Relaxed structures from a DFT study of these cases:
- an O vacancy with added H near the interface of monoclinic HfO2(001) on amorphous SiO2
- an O vacancy near the interface of monoclinic HfO2(001) on amorphous SiO2

They can include metastable forms and reference structures, such as a clean host or a free molecule. Learned potentials proposed many of the starting structures, and made any amorphous part.

A periodic cell (HHf50O177Si39, charge -1), relaxed in r2SCAN:
267
Lattice="11.4649 0 0 0.1224 11.5557 0 0 0 26.6217" pbc="T T T"
O 10.495 1.84 0.104
O 0.526 4.092 0.058
O 2.875 8.655 0.087
O 7.933 8.844 0.114
O 3.452 11.333 0.084
O 1.166 6.739 0.202
O 6.157 4.181 0.305
O 2.771 2.311 0.503
O 9.639 5.311 0.53
O 0.582 9.32 0.513
O 7.45 0.263 0.616
O 5.452 7.034 0.75
Hf 5.674 11.418 0.71
Hf 3.544 6.796 0.964
Hf 9.99 9.028 0.989
Hf 0.777 2.248 1.233
Hf 7.759 4.504 1.258
Hf 9.117 0.8 1.41
Hf 4.733 3.208 1.399
Hf 0.129 5.598 1.599
Hf 2.408 10.111 1.553
O 3.617 4.913 1.749
Hf 6.819 7.994 1.693
O 1.192 0.329 1.766
O 8.313 2.699 1.807
O 5.863 9.741 1.893
O 10.626 7.366 2.003
O 5.474 1.454 2.358
O 10.127 10.7 2.39
O 0.912 3.786 2.549
O 7.746 6.177 2.471
O 3.292 8.368 2.561
O 10.813 1.759 2.74
O 8.612 8.679 2.727
O 6.296 4.029 2.83
O 1.685 6.285 2.814
O 3.865 10.981 2.767
O 3.548 2.869 3.228
O 10.326 5.132 3.237
O 8.139 0.571 3.281
O 1.247 9.752 3.261
O 5.88 7.589 3.498
Hf 0.216 0.02 3.659
Hf 7.149 2.31 3.707
Hf 2.625 4.635 3.711
Hf 9.487 6.988 3.736
Hf 4.837 9.367 3.76
Hf 3.978 1.068 4.038
Hf 1.774 7.95 4.136
Hf 8.666 10.313 4.108
Hf 10.862 3.371 4.172
Hf 6.32 5.702 4.201
O 1.939 0.806 4.399
O 8.859 3.053 4.51
O 4.323 5.396 4.486
O 6.654 10.036 4.46
O 11.229 7.568 4.562
O 5.864 1.341 5.029
O 10.55 10.576 5.034
O 1.321 3.658 5.104
O 8.224 5.946 5.127
O 3.648 8.266 5.155
O 11.156 1.491 5.332
O 4.375 10.745 5.344
O 6.608 3.799 5.395
O 2.065 6.102 5.413
O 8.955 8.408 5.383
O 3.596 2.064 5.902
O 1.359 9.001 5.895
O 8.279 11.326 5.914
O 10.509 4.392 5.971
O 5.953 6.607 6.064
Hf 1.595 1.754 6.294
Hf 6.284 10.953 6.321
Hf 8.483 4.082 6.37
Hf 3.922 6.374 6.408
Hf 10.853 8.626 6.354
Hf 9.897 0.443 6.702
Hf 5.321 2.76 6.731
Hf 0.794 5.083 6.806
Hf 3.108 9.666 6.755
Hf 7.671 7.383 6.85
O 2.138 11.469 7.027
O 8.966 2.256 7.136
O 6.732 9.156 7.125
O 4.383 4.543 7.154
O 11.322 6.863 7.231
O 10.855 10.3 7.626
O 6.22 1.062 7.65
O 1.657 3.357 7.719
O 8.587 5.657 7.787
O 3.998 7.982 7.755
O 0.085 1.306 7.939
O 4.789 10.55 7.922
O 7.018 3.634 8.001
O 2.465 5.921 8.041
O 9.367 8.199 8.043
O 1.931 9.32 8.45
O 8.816 0.096 8.505
O 4.27 2.422 8.55
O 11.163 4.71 8.631
O 6.665 7.027 8.711
Hf 7.885 1.87 8.906
Hf 1.062 11.106 8.855
Hf 3.329 4.221 8.986
Hf 10.252 6.527 9.086
Hf 5.596 8.849 9.077
Hf 4.673 0.565 9.275
Hf 9.362 9.855 9.349
Hf 0.141 2.893 9.364
Hf 7.105 5.218 9.45
Hf 2.582 7.653 9.471
O 2.655 0.292 9.655
O 7.39 9.561 9.718
O 9.631 2.442 9.862
O 5.121 4.82 9.868
O 0.547 7.106 9.912
O 6.545 0.796 10.245
O 11.268 10.101 10.2
O 2.018 3.117 10.313
O 8.986 5.358 10.424
O 4.503 7.516 10.394
O 7.332 3.247 10.543
O 0.419 0.987 10.555
O 2.838 5.524 10.659
O 9.692 7.891 10.737
O 4.282 1.539 11.108
O 2.14 8.801 11.137
O 8.981 10.967 11.106
O 11.259 3.849 11.274
Hf 2.27 1.266 11.469
O 6.755 6.071 11.546
Hf 9.21 3.608 11.59
Hf 4.741 5.863 11.645
Hf 7.056 10.347 11.623
Hf 0.151 8.221 11.678
Hf 4.048 9.369 11.67
Hf 6.127 2.138 11.789
Hf 10.737 11.488 11.829
Hf 1.554 4.586 12.043
O 2.976 11.053 12.31
Hf 8.456 6.99 12.378
O 5.017 3.805 12.497
O 7.683 8.756 12.496
O 1.486 6.84 12.567
O 11.042 9.806 12.718
O 9.643 1.602 12.824
O 2.534 2.87 12.848
O 7.186 0.626 12.893
O 4.088 7.634 12.916
O 7.608 3.032 13.043
O 5.398 10.511 13.003
H 2.409 10.65 12.998
O 9.374 4.886 13.123
O 0.719 0.689 13.169
O 10.516 7.03 13.171
O 3.293 5.355 13.318
Si 3.99 3.083 13.543
Si 2.773 6.883 13.542
O 4.786 1.583 13.612
Si 8.238 1.661 13.639
O 0.501 4.752 13.697
Si 10.609 5.553 13.952
Si 5.027 0.031 14.198
O 1.583 9.966 14.281
O 8.117 6.863 14.387
Si 0.766 11.409 14.536
O 2.361 7.506 14.994
O 3.863 11.104 15.022
O 3.841 3.452 15.071
O 10.733 11.081 15.082
O 8.173 1.631 15.269
O 6.11 0.17 15.386
Si 1.628 8.857 15.491
O 8.952 9.113 15.55
O 10.427 5.383 15.563
O 1.478 0.486 15.793
Si 8.24 7.646 15.761
O 11.541 8.674 15.886
Si 10.339 9.778 15.991
Si 6.86 1.332 16.215
Si 2.894 11.176 16.297
O 5.965 2.686 16.421
O 6.774 7.839 16.403
Si 4.59 3.56 16.479
O 4.78 5.143 16.74
O 2.443 9.646 16.667
O 9.05 6.922 17.004
Si 10.271 5.871 17.087
O 10.259 10.296 17.506
O 3.46 0.352 17.551
O 3.529 3.003 17.557
O 0.167 6.601 17.584
O 4.577 7.692 17.644
O 7.19 0.751 17.691
Si 6.09 8.295 17.772
Si 4.213 6.127 17.903
O 6.313 9.883 17.875
O 2.632 5.979 18.11
O 10.033 4.707 18.238
Si 3.098 1.7 18.388
O 1.521 1.684 18.709
Si 7.032 11.062 18.715
Si 1.226 6.382 18.774
Si 10.077 10.576 19.07
O 4.996 5.63 19.228
O 6.663 7.673 19.172
O 8.477 10.674 19.365
O 10.745 0.375 19.45
O 1.384 7.733 19.631
O 3.998 1.729 19.711
Si 10.73 4.396 19.7
O 0.673 5.201 19.734
Si 0.394 1.467 19.857
O 10.772 9.38 19.922
O 5.957 11.369 19.883
O 11.04 2.844 19.986
Si 6.149 6.41 20.041
O 7.396 5.439 20.322
Si 0.758 8.926 20.498
O 1.837 10.148 20.458
Si 4.842 0.783 20.703
O 9.812 4.868 20.951
O 1.189 1.014 21.218
O 5.87 1.711 21.521
O 5.459 6.809 21.463
O 3.693 0.002 21.577
Si 8.339 5.022 21.568
Si 2.208 11.252 21.603
O 5.226 4.188 21.981
O 0.578 8.482 22.049
O 7.76 3.604 22.167
Si 6.259 3.005 22.387
Si 5.031 5.695 22.561
O 8.294 6.213 22.69
O 1.721 10.615 23.032
O 3.54 5.831 23.102
Si 0.748 9.336 23.414
O 6.004 5.831 23.845
O 6.065 2.483 23.913
O 10.768 9.816 23.93
Si 7.389 6.618 23.997
O 10.124 0.702 24.326
O 7.095 8.177 24.261
O 11.236 2.987 24.419
O 1.704 4.684 24.363
O 8.274 10.41 24.494
O 3.533 1.444 24.587
Si 3.213 5.188 24.567
O 1.33 8.407 24.596
O 10.703 5.504 24.757
Si 9.802 10.765 24.8
Si 4.809 2.443 24.913
O 4.144 3.905 24.925
Si 0.327 4.363 25.073
Si 11.091 1.609 25.207
O 8.143 6.033 25.308
Si 7.262 9.424 25.309
O 1.127 1.057 25.647
O 3.445 6.239 25.709
O 5.934 10.214 25.724
Si 9.685 6.226 25.783
Si 2.755 1.101 25.976
O 10.137 7.737 25.997
Si 1.374 8.224 26.2
O 5.217 1.847 26.379
O 9.974 10.765 26.413

A periodic cell (HHf50O177Si39, charge -1), relaxed in r2SCAN:
267
Lattice="11.4649 0 0 0.1224 11.5557 0 0 0 26.6217" pbc="T T T"
O 10.49 1.846 0.104
O 0.523 4.097 0.059
O 2.869 8.661 0.085
O 7.931 8.849 0.119
O 3.449 11.338 0.087
O 1.164 6.743 0.206
O 6.151 4.188 0.307
O 2.765 2.316 0.505
O 9.634 5.315 0.535
O 0.576 9.323 0.514
O 7.446 0.273 0.612
O 5.45 7.045 0.747
Hf 5.671 11.424 0.708
Hf 3.543 6.804 0.961
Hf 9.986 9.032 0.992
Hf 0.771 2.253 1.234
Hf 7.752 4.511 1.262
Hf 9.111 0.806 1.411
Hf 4.726 3.215 1.399
Hf 0.123 5.604 1.602
Hf 2.401 10.116 1.554
O 3.612 4.922 1.749
Hf 6.814 8.003 1.698
O 1.185 0.332 1.765
O 8.307 2.706 1.81
O 5.863 9.753 1.9
O 10.62 7.372 2.009
O 5.466 1.459 2.357
O 10.12 10.706 2.392
O 7.739 6.184 2.478
O 0.905 3.792 2.55
O 3.285 8.373 2.561
O 10.806 1.766 2.74
O 8.607 8.685 2.736
O 6.289 4.035 2.832
O 1.675 6.29 2.821
O 3.856 10.985 2.771
O 3.543 2.877 3.226
O 10.318 5.139 3.24
O 8.129 0.575 3.28
O 1.24 9.757 3.263
O 5.87 7.596 3.498
Hf 0.209 0.026 3.658
Hf 7.144 2.317 3.709
Hf 2.62 4.643 3.713
Hf 9.481 6.994 3.743
Hf 4.83 9.375 3.764
Hf 3.972 1.075 4.036
Hf 1.767 7.956 4.138
Hf 8.658 10.32 4.114
Hf 10.855 3.378 4.173
Hf 6.314 5.711 4.205
O 1.931 0.818 4.392
O 8.854 3.058 4.514
O 4.318 5.405 4.489
O 6.648 10.035 4.474
O 11.221 7.573 4.569
O 5.859 1.35 5.031
O 10.543 10.584 5.036
O 1.313 3.666 5.103
O 8.219 5.954 5.136
O 3.639 8.277 5.158
O 11.148 1.497 5.33
O 4.37 10.754 5.349
O 6.605 3.813 5.395
O 2.059 6.109 5.419
O 8.95 8.415 5.399
O 3.588 2.075 5.895
O 1.351 9.003 5.899
O 8.271 11.339 5.917
O 10.503 4.4 5.973
O 5.948 6.629 6.063
Hf 1.588 1.76 6.29
Hf 6.276 10.961 6.33
Hf 8.478 4.095 6.371
Hf 3.914 6.385 6.413
Hf 10.85 8.63 6.362
Hf 9.894 0.448 6.7
Hf 5.311 2.774 6.726
Hf 0.791 5.085 6.809
Hf 3.098 9.675 6.76
Hf 7.66 7.394 6.865
O 2.115 11.469 7.01
O 8.959 2.262 7.139
O 4.386 4.563 7.154
O 11.316 6.866 7.24
O 6.734 9.174 7.151
O 10.841 10.308 7.628
O 6.216 1.076 7.66
O 1.651 3.361 7.715
O 8.58 5.664 7.802
O 3.993 7.991 7.76
O 0.075 1.314 7.933
O 4.777 10.563 7.929
O 7.013 3.646 8.003
O 2.457 5.929 8.049
O 9.367 8.198 8.069
O 8.796 0.094 8.507
O 4.264 2.445 8.522
O 1.921 9.329 8.453
O 11.154 4.711 8.635
O 6.646 7.03 8.714
Hf 7.884 1.881 8.894
Hf 1.058 11.121 8.855
Hf 3.328 4.234 8.997
Hf 10.26 6.524 9.089
Hf 5.565 8.861 9.093
Hf 4.654 0.597 9.273
Hf 0.168 2.89 9.37
Hf 9.361 9.865 9.35
Hf 7.089 5.229 9.453
Hf 2.584 7.667 9.487
O 2.653 0.339 9.603
O 7.39 9.518 9.756
O 9.633 2.44 9.859
O 5.12 4.821 9.894
O 0.525 7.124 9.931
O 11.254 10.103 10.198
O 6.556 0.774 10.267
O 2.014 3.171 10.304
O 4.507 7.534 10.407
O 0.431 0.985 10.544
O 7.343 3.248 10.536
O 8.975 5.383 10.464
O 2.842 5.558 10.667
O 9.659 7.886 10.796
O 4.311 1.664 11.055
O 2.109 8.81 11.141
O 8.971 10.956 11.114
O 11.253 3.855 11.272
Hf 2.311 1.186 11.512
Hf 6.999 10.491 11.522
Hf 9.231 3.574 11.582
O 6.755 6.093 11.557
Hf 4.724 5.897 11.663
Hf 0.172 8.234 11.713
Hf 3.972 9.458 11.716
Hf 6.119 2.193 11.794
Hf 10.749 11.497 11.821
Hf 1.575 4.569 12.031
Hf 8.542 6.864 12.313
O 3.125 11.137 12.262
O 7.657 8.78 12.546
O 5.03 3.819 12.555
O 1.482 6.846 12.594
O 11.008 9.811 12.719
O 9.648 1.631 12.805
O 2.535 2.861 12.841
O 7.193 0.677 12.873
O 4.066 7.663 12.944
O 7.633 3.076 13.049
O 5.498 10.468 13.037
O 0.728 0.631 13.123
O 9.367 4.943 13.092
O 10.536 7.035 13.214
O 3.292 5.36 13.31
H 7.245 8.743 13.419
O 4.761 1.547 13.608
Si 8.247 1.693 13.636
Si 3.982 3.056 13.554
Si 2.769 6.883 13.571
O 0.497 4.716 13.683
Si 10.634 5.542 13.954
Si 5.155 11.554 14.2
O 8.069 6.935 14.331
O 1.615 9.819 14.258
Si 0.856 11.279 14.447
O 3.823 3.427 15.079
O 2.36 7.413 15.058
O 3.951 10.955 15.06
O 10.818 11.024 15.063
O 8.193 1.652 15.265
O 6.14 0.193 15.364
Si 1.633 8.787 15.515
O 8.976 9.099 15.535
O 10.411 5.335 15.554
O 1.562 0.417 15.685
Si 8.256 7.636 15.75
O 11.543 8.614 15.926
Si 10.376 9.756 15.982
Si 6.875 1.345 16.208
Si 2.926 11.104 16.281
O 5.976 2.697 16.412
O 6.793 7.847 16.395
Si 4.586 3.548 16.478
O 4.77 5.133 16.73
O 2.435 9.597 16.69
O 9.053 6.884 16.975
Si 10.273 5.831 17.08
O 3.457 0.322 17.533
O 10.252 10.293 17.489
O 3.539 2.98 17.562
O 0.174 6.548 17.572
O 4.588 7.683 17.629
O 7.195 0.756 17.683
Si 6.095 8.296 17.763
Si 4.218 6.12 17.896
O 6.308 9.885 17.861
O 2.642 5.969 18.126
O 10.023 4.68 18.239
Si 3.091 1.667 18.368
O 1.511 1.66 18.682
Si 7.033 11.063 18.702
Si 1.225 6.355 18.775
Si 10.074 10.562 19.055
O 5.014 5.625 19.215
O 6.669 7.677 19.164
O 10.742 0.357 19.446
O 8.474 10.663 19.351
O 1.361 7.709 19.629
O 3.975 1.695 19.704
Si 10.727 4.372 19.701
O 0.671 5.175 19.733
Si 0.396 1.446 19.842
O 10.763 9.364 19.908
O 5.963 11.366 19.876
O 11.04 2.821 19.983
Si 6.157 6.412 20.034
O 7.405 5.447 20.32
Si 0.745 8.909 20.493
O 1.833 10.123 20.453
Si 4.834 0.767 20.696
O 9.812 4.846 20.953
O 1.198 0.996 21.2
O 5.85 1.709 21.514
O 5.458 6.81 21.453
Si 8.338 5.014 21.568
Si 2.209 11.231 21.593
O 3.818 11.528 21.574
O 5.218 4.191 21.974
O 0.559 8.475 22.047
O 7.748 3.598 22.159
Si 6.245 3.002 22.378
Si 5.028 5.698 22.554
O 8.297 6.202 22.694
O 1.716 10.604 23.024
O 3.538 5.837 23.098
Si 0.738 9.331 23.411
O 6.002 5.834 23.838
O 6.054 2.484 23.907
O 10.763 9.819 23.932
Si 7.389 6.615 23.997
O 10.12 0.706 24.328
O 7.098 8.175 24.263
O 11.238 2.99 24.419
O 1.699 4.697 24.364
O 8.27 10.412 24.497
O 3.525 1.448 24.589
Si 3.21 5.195 24.564
O 1.32 8.404 24.596
O 10.697 5.505 24.76
Si 9.798 10.768 24.802
Si 4.801 2.447 24.911
O 4.138 3.91 24.923
Si 0.324 4.367 25.074
Si 11.088 1.613 25.208
O 8.137 6.032 25.312
Si 7.261 9.423 25.311
O 1.122 1.058 25.651
O 3.445 6.247 25.706
O 5.931 10.212 25.727
Si 9.679 6.227 25.787
Si 2.75 1.105 25.979
O 10.131 7.739 26.002
Si 1.368 8.227 26.2
O 5.212 1.854 26.377
O 9.97 10.769 26.415

A periodic cell (HHf50O177Si39, charge -1), relaxed in r2SCAN:
267
Lattice="11.4649 0 0 0.1224 11.5557 0 0 0 26.6217" pbc="T T T"
O 10.481 1.847 0.109
O 0.516 4.094 0.06
O 2.861 8.658 0.09
O 7.92 8.843 0.119
O 3.437 11.335 0.083
O 1.154 6.741 0.203
O 6.149 4.182 0.309
O 2.76 2.312 0.509
O 9.626 5.313 0.531
O 0.568 9.321 0.516
O 7.436 0.261 0.629
Hf 5.659 11.417 0.711
O 5.441 7.028 0.761
Hf 3.531 6.797 0.962
Hf 9.977 9.028 0.992
Hf 0.764 2.249 1.235
Hf 7.749 4.505 1.263
Hf 9.106 0.8 1.416
Hf 4.721 3.211 1.399
Hf 0.116 5.599 1.599
Hf 2.392 10.115 1.554
O 3.602 4.915 1.748
Hf 6.808 7.995 1.698
O 1.173 0.327 1.766
O 8.3 2.7 1.813
O 5.844 9.736 1.891
O 10.612 7.367 2.006
O 5.462 1.458 2.361
O 10.117 10.7 2.402
O 7.736 6.178 2.48
O 0.9 3.788 2.551
O 3.28 8.369 2.563
O 10.8 1.761 2.743
O 8.6 8.681 2.732
O 6.285 4.034 2.835
O 1.672 6.288 2.813
O 3.854 10.985 2.761
O 3.541 2.877 3.229
O 10.313 5.132 3.239
O 8.133 0.575 3.291
O 1.238 9.755 3.269
O 5.875 7.593 3.511
Hf 0.201 0.022 3.664
Hf 7.139 2.314 3.709
Hf 2.612 4.638 3.709
Hf 9.471 6.986 3.737
Hf 4.822 9.367 3.757
Hf 3.965 1.073 4.033
Hf 1.764 7.949 4.136
Hf 8.655 10.315 4.115
Hf 10.847 3.371 4.175
Hf 6.311 5.702 4.211
O 1.925 0.821 4.385
O 6.64 10.049 4.448
O 8.847 3.057 4.516
O 4.312 5.405 4.485
O 11.214 7.568 4.563
O 5.855 1.34 5.031
O 1.308 3.656 5.103
O 8.215 5.947 5.137
O 10.542 10.57 5.055
O 3.635 8.267 5.159
O 11.137 1.485 5.334
O 4.355 10.748 5.335
O 6.601 3.803 5.398
O 2.05 6.099 5.411
O 8.938 8.408 5.388
O 3.587 2.062 5.898
O 1.346 8.992 5.9
O 8.266 11.318 5.926
O 10.497 4.39 5.976
O 5.945 6.6 6.087
Hf 1.582 1.763 6.286
Hf 10.843 8.621 6.348
Hf 6.257 10.964 6.303
Hf 8.473 4.086 6.378
Hf 3.905 6.367 6.407
Hf 9.886 0.433 6.718
Hf 5.312 2.763 6.732
Hf 0.787 5.075 6.811
Hf 3.088 9.671 6.752
Hf 7.657 7.397 6.859
O 2.115 11.465 6.995
O 8.959 2.244 7.139
O 4.374 4.545 7.143
O 6.684 9.157 7.108
O 11.311 6.859 7.23
O 6.222 1.054 7.66
O 1.652 3.353 7.715
O 10.861 10.288 7.66
O 8.569 5.665 7.799
O 3.991 7.981 7.76
O 0.076 1.307 7.936
O 4.768 10.564 7.926
O 7.02 3.635 8.008
O 2.457 5.921 8.042
O 9.365 8.208 8.039
O 8.797 0.057 8.528
O 4.275 2.442 8.527
O 1.938 9.335 8.455
O 11.157 4.704 8.632
O 6.701 7.085 8.766
Hf 7.904 1.884 8.913
Hf 1.103 11.142 8.852
Hf 3.326 4.229 9.001
Hf 10.258 6.515 9.082
Hf 5.492 8.825 9.055
H 7.367 10.617 9.122
Hf 4.668 0.604 9.283
Hf 0.17 2.887 9.383
Hf 9.542 9.803 9.377
Hf 7.096 5.233 9.471
Hf 2.58 7.654 9.496
O 2.665 0.37 9.592
O 7.367 9.755 9.584
O 9.638 2.438 9.864
O 5.12 4.83 9.869
O 0.534 7.108 9.924
O 11.345 10.118 10.22
O 6.575 0.778 10.253
O 2.021 3.163 10.307
O 4.507 7.501 10.398
O 7.345 3.255 10.544
O 8.991 5.393 10.453
O 0.436 0.992 10.557
O 2.84 5.547 10.671
O 9.695 7.952 10.689
O 4.322 1.646 11.061
O 9.011 10.925 11.101
O 2.125 8.775 11.156
O 11.255 3.856 11.273
Hf 2.316 1.19 11.521
Hf 9.225 3.605 11.599
O 6.753 6.037 11.551
Hf 4.728 5.878 11.669
Hf 0.182 8.213 11.715
Hf 3.987 9.439 11.72
Hf 7.061 10.407 11.677
Hf 6.136 2.16 11.798
Hf 10.764 11.507 11.851
Hf 1.573 4.564 12.046
O 3.103 11.111 12.22
Hf 8.46 6.959 12.35
O 7.633 8.714 12.334
O 5.035 3.806 12.533
O 1.482 6.832 12.613
O 11.023 9.798 12.713
O 9.658 1.62 12.823
O 2.543 2.856 12.85
O 7.22 0.639 12.898
O 4.071 7.64 12.937
O 0.747 0.641 13.145
O 7.62 3.042 13.055
O 9.367 4.879 13.136
O 10.508 7.008 13.14
O 5.469 10.483 13.062
O 3.297 5.345 13.321
O 4.771 1.548 13.607
Si 3.994 3.06 13.552
Si 2.777 6.871 13.579
Si 8.26 1.678 13.655
O 0.496 4.72 13.689
Si 10.618 5.538 13.945
Si 5.026 0.007 14.228
O 8.096 6.905 14.346
O 1.627 9.837 14.271
Si 0.863 11.292 14.469
O 3.85 3.428 15.078
O 2.371 7.421 15.06
O 3.931 10.99 15.083
O 10.813 11.031 15.052
O 8.203 1.647 15.283
O 6.132 0.208 15.388
Si 1.635 8.792 15.517
O 8.969 9.117 15.522
O 10.438 5.395 15.556
O 1.543 0.422 15.727
Si 8.239 7.662 15.738
O 11.539 8.617 15.904
Si 10.372 9.759 15.971
Si 6.882 1.354 16.226
Si 2.912 11.109 16.312
O 5.994 2.713 16.431
O 6.776 7.862 16.385
Si 4.598 3.554 16.483
O 4.767 5.141 16.737
O 2.427 9.595 16.704
O 9.037 6.917 16.976
Si 10.264 5.875 17.082
O 10.259 10.293 17.482
O 3.445 0.315 17.569
O 3.546 2.977 17.558
O 0.151 6.601 17.604
O 4.578 7.691 17.631
O 7.198 0.762 17.701
Si 6.087 8.302 17.759
Si 4.204 6.129 17.895
O 6.304 9.89 17.871
O 2.624 5.979 18.11
O 10.018 4.705 18.228
Si 3.093 1.677 18.382
O 1.514 1.687 18.695
Si 7.034 11.063 18.712
Si 1.219 6.37 18.783
Si 10.079 10.562 19.047
O 4.988 5.635 19.223
O 6.66 7.674 19.159
O 10.747 0.359 19.438
O 8.479 10.66 19.351
O 3.983 1.711 19.714
Si 10.717 4.383 19.688
O 0.667 5.177 19.729
O 1.381 7.709 19.657
Si 0.388 1.459 19.841
O 10.771 9.364 19.9
O 5.965 11.368 19.888
O 11.02 2.829 19.972
Si 6.142 6.415 20.032
O 7.387 5.442 20.317
Si 0.749 8.916 20.497
O 1.831 10.135 20.46
Si 4.835 0.773 20.703
O 9.802 4.858 20.942
O 1.186 1.008 21.203
O 5.854 1.708 21.526
O 5.452 6.812 21.456
Si 8.33 5.02 21.56
Si 2.202 11.246 21.597
O 3.811 11.542 21.578
O 5.213 4.19 21.978
O 0.552 8.489 22.052
O 7.747 3.605 22.163
Si 6.245 3.005 22.384
Si 5.023 5.699 22.553
O 8.289 6.21 22.685
O 1.709 10.619 23.03
O 3.533 5.834 23.1
Si 0.735 9.342 23.415
O 5.996 5.835 23.838
O 6.053 2.489 23.914
O 10.759 9.824 23.944
Si 7.383 6.617 23.991
O 10.107 0.709 24.334
O 7.09 8.177 24.26
O 11.224 2.993 24.421
O 1.697 4.688 24.367
O 8.262 10.413 24.503
O 3.52 1.451 24.589
Si 3.207 5.192 24.566
O 1.319 8.412 24.598
O 10.697 5.51 24.76
Si 9.79 10.771 24.809
Si 4.798 2.447 24.914
O 4.136 3.91 24.934
Si 0.319 4.367 25.074
Si 11.077 1.617 25.211
O 8.134 6.034 25.304
Si 7.252 9.422 25.311
O 1.113 1.065 25.653
O 3.437 6.248 25.706
O 5.923 10.213 25.727
Si 9.674 6.228 25.783
Si 2.743 1.105 25.978
O 10.124 7.739 26.002
Si 1.361 8.226 26.2
O 5.206 1.848 26.38
O 9.96 10.771 26.424
